We ran DFT (PBEsol) on Al$_2$Ga$_2$PAsSb$_2$ (Amm2) and found that its enthalpy of formation is -0.22 eV per atom. When stannite Cu$_2$HgGeTe$_4$ (I$\bar{4}$2m) is calculated with r²SCAN+D3(BJ) (remark: doubtful: it includes the strain energy of another functional's geometry), the enthalpy of formation is -0.12 eV per atom. We ran SCAN+rVV10 on CuGa$_3$As$_2$Te$_2$ (P$\bar{4}$m2) and found that its enthalpy of formation is -0.29 eV per atom. When Ni$_2$CuAl$_3$ (Cmmm) is calculated with r²SCAN+rVV10, the enthalpy of formation is -0.54 eV per atom. When MgYSn$_2$ (P4/mmm) is calculated with PET-OMat-S (machine-learned potential), the enthalpy of formation is -0.50 eV per atom. We ran MS0 on Cs$_4$KCuO$_2$Se (P4/mmm) (remark: doubtful: it includes the strain energy of another functional's geometry) and found that its enthalpy of formation is -1.13 eV per atom. We ran DFT (PBEsol) on Ti3AlN4 (Pm-3m) and found that its enthalpy of formation is -1.70 eV per atom. We ran RPA@r²SCAN on LaYH4 (P4/mmm) (1 + 1 superlattice) and found that its enthalpy of formation is -0.70 eV per atom. We ran DFT (PBEsol) on InAl$_3$AsSb$_3$ (R3m) and found that its enthalpy of formation is -0.15 eV per atom. We ran r2SCAN meta-GGA on MgCdSeTe (R3m) and found that its enthalpy of formation is -0.95 eV per atom. When In$_2$AlSbAs$_2$ (Cm) is calculated with vdW-DF3-opt2, the enthalpy of formation is -0.21 eV per atom. When ZrTiSnS6 (Cm) is calculated with HSE06+D3(BJ), the enthalpy of formation is -1.31 eV per atom. When Sr4SbBiO (I4mm) is calculated with DFT-LDA (remark: doubtful: it includes the strain energy of another functional's geometry), the enthalpy of formation is -1.67 eV per atom. When Li4OBrI (I4mm) is calculated with SevenNet-l3i5 (machine-learned potential) (remark: doubtful: it relaxed to a cell whose proportions differ from the given one's by over 8%), the enthalpy of formation is -1.60 eV per atom. When SrCaMn$_4$Ge$_4$ (Cmmm) is calculated with optB88-vdW (remark: doubtful: it includes the strain energy of another functional's geometry), the enthalpy of formation is -0.25 eV per atom. We ran PET-OMat-S (machine-learned potential) on Cr2Ir (Fd-3m) and found that its enthalpy of formation is -0.12 eV per atom. We ran DFT (PBEsol) on Ni4MgIn5Sn2 (P-42m) and found that its enthalpy of formation is -0.18 eV per atom. We ran r2SCAN meta-GGA on NaMgSb (F$\bar{4}$3m) and found that its enthalpy of formation is -0.59 eV per atom. When Sn$_4$SiGe$_5$ (R3m) is calculated with BEEF-vdW, the enthalpy of formation is 0.09 eV per atom. When chalcopyrite CuBS$_2$ is calculated with DFT (PBEsol), the enthalpy of formation is -0.43 eV per atom. We ran HSE06 hybrid DFT on Mo$_2$RhCu (Pmmm) (remark: doubtful: it includes the strain energy of another functional's geometry) and found that its enthalpy of formation is 0.06 eV per atom. We ran vdW-DF2 on CsRb$_5$C$_2$O$_6$F$_2$ (Pm) and found that its enthalpy of formation is -2.19 eV per atom. We ran r2SCAN meta-GGA on KNaMg$_2$As$_2$ (P4mm) and found that its enthalpy of formation is -0.81 eV per atom. When TaMoPtNi (Pmmm) is calculated with HSE06 hybrid DFT, the enthalpy of formation is -0.32 eV per atom.